Sn3Al3La2 (Pmmm, orthorhombic) by DFT (r2SCAN) → ρλ figure of merit along the worst transport axis 14.5 ×10⁻¹⁶ Ω m²
ordered Li2Mg0.5Zn0.5Pt (P-4m2, tetragonal) by DFT (r2SCAN) → ρλ figure of merit along the worst transport axis 16.5 ×10⁻¹⁶ Ω m²
Ga4Pt5Ca2 (Fmmm, orthorhombic) by DFT (r2SCAN) → ρλ figure of merit along the worst transport axis 41.8 ×10⁻¹⁶ Ω m²
Sn3Sc10Te3 (P-62m, hexagonal) by DFT (r2SCAN) → ρλ figure of merit along the worst transport axis 49.1 ×10⁻¹⁶ Ω m², spin polarization of the current 61 %
CoFe2Ti3 (P4/mmm, tetragonal) by DFT (r2SCAN) → ρλ figure of merit along the worst transport axis 12.7 ×10⁻¹⁶ Ω m², spin polarization of the current 49 %
Zn11CrZr (C2/m, monoclinic) by DFT (r2SCAN) → ρλ figure of merit along the worst transport axis 33.7 ×10⁻¹⁶ Ω m²
Sc2Pd2In (P4/mbm) by DFT (r2SCAN) → ρλ figure of merit along the worst transport axis 28.1 ×10⁻¹⁶ Ω m²
LaTaCo (P4/nmm) by DFT (r2SCAN) → ρλ figure of merit along the worst transport axis 11.7 ×10⁻¹⁶ Ω m²
CuPSe2 (Pnma, orthorhombic) by DFT (r2SCAN) → ρλ figure of merit along the worst transport axis 83.8 ×10⁻¹⁶ Ω m²
Al3PdSc (Pnma, orthorhombic) by DFT (r2SCAN) → ρλ figure of merit along the worst transport axis 40.3 ×10⁻¹⁶ Ω m²
Pt2Au3 (R-3m) by DFT (r2SCAN) → ρλ figure of merit along the worst transport axis 13.2 ×10⁻¹⁶ Ω m²
La4PSe3 (I4/mmm, tetragonal) by r2SCAN+rVV10 → ρλ figure of merit along the worst transport axis 21.1 ×10⁻¹⁶ Ω m²
PtZr6O (P-1, triclinic) by DFT (r2SCAN) → ρλ figure of merit along the worst transport axis 24.2 ×10⁻¹⁶ Ω m²
Ni6CoV (Amm2, orthorhombic) by DFT (r2SCAN) → ρλ figure of merit along the worst transport axis 13.2 ×10⁻¹⁶ Ω m², spin polarization of the current 11 %
Eu2AsI (R-3m, rhombohedral) by r2SCAN+rVV10 → ρλ figure of merit along the worst transport axis 222 ×10⁻¹⁶ Ω m², spin polarization of the current 100 %
Ca4AgZn3 (Pmm2) by DFT (r2SCAN) → ρλ figure of merit along the worst transport axis 23.4 ×10⁻¹⁶ Ω m²
Sn3Cu2 (P63/mmc, hexagonal) by DFT (r2SCAN) → ρλ figure of merit along the worst transport axis 11.1 ×10⁻¹⁶ Ω m²
Cu2PdCa2 (Immm, orthorhombic) by DFT (r2SCAN) → ρλ figure of merit along the worst transport axis 18.8 ×10⁻¹⁶ Ω m²
Ti8FeSi2 (Immm) by DFT (r2SCAN) → ρλ figure of merit along the worst transport axis 42.2 ×10⁻¹⁶ Ω m²
TlCu2ZrF8 (C2/m) by r2SCAN+U → ρλ figure of merit along the worst transport axis 627 ×10⁻¹⁶ Ω m², spin polarization of the current -100 %
TaCrPd6 (P4/mmm) by DFT (r2SCAN) → ρλ figure of merit along the worst transport axis 76.1 ×10⁻¹⁶ Ω m²
Ga2Rh4FeMg (P4/mmm, tetragonal) by DFT (r2SCAN) → ρλ figure of merit along the worst transport axis 30.6 ×10⁻¹⁶ Ω m², spin polarization of the current 40 %
Ti3CoC (Cmcm) by DFT (r2SCAN) → ρλ figure of merit along the worst transport axis 42.0 ×10⁻¹⁶ Ω m²
FeMoSi (Pnma, orthorhombic) by DFT (r2SCAN) → ρλ figure of merit along the worst transport axis 61.2 ×10⁻¹⁶ Ω m²
La4SbAs2S (Imma) by r2SCAN+rVV10 → ρλ figure of merit along the worst transport axis 31.4 ×10⁻¹⁶ Ω m²
Pd8Mg2Se (Immm, orthorhombic) by DFT (r2SCAN) → ρλ figure of merit along the worst transport axis 21.3 ×10⁻¹⁶ Ω m²
LaY2Pd2AgIn3 (Amm2) by DFT (r2SCAN) → ρλ figure of merit along the worst transport axis 36.7 ×10⁻¹⁶ Ω m²
Ru2SrAsP (I4mm, tetragonal) by DFT (r2SCAN) → ρλ figure of merit along the worst transport axis 23.9 ×10⁻¹⁶ Ω m²
Pd3RhCa2Ge4 (P-4m2, tetragonal) by DFT (r2SCAN) → ρλ figure of merit along the worst transport axis 72.7 ×10⁻¹⁶ Ω m²
Eu (Cmme, orthorhombic) by DFT (r2SCAN) → ρλ figure of merit along the worst transport axis 167 ×10⁻¹⁶ Ω m²
AlZnMg2 (Pmmm, orthorhombic) by DFT (r2SCAN) → ρλ figure of merit along the worst transport axis 9.04 ×10⁻¹⁶ Ω m²
AlPtSc2 (Pmm2, orthorhombic) by DFT (r2SCAN) → ρλ figure of merit along the worst transport axis 59.3 ×10⁻¹⁶ Ω m²